With r²SCAN+rVV10, we obtain for the ligand transfer Cl* + Zn(C2H5)2 → C2H5* + ZnCl(C2H5), which hands C2H5 to a top Mg atom (originally bonded to 5 Cl) on MgCl2 (10-14) (1.56 nm² surface cell) (remark: the saddle may be that of another motion) a r(C-Mg) at the TS, bond formed of 2.12 Å, a r(Zn-Cl) at the TS, bond formed of 2.75 Å, a r(Zn-C) at the TS, bond broken of 3.56 Å, a length of the shortest of 3 scissile Cl-Mg bonds in the transition-state geometry of 2.48 Å, a length of the longest of 3 scissile Cl-Mg bonds in the transition-state geometry of 2.79 Å and a lower bound on the imaginary-mode wavenumber of the transition state of 25 cm^-1.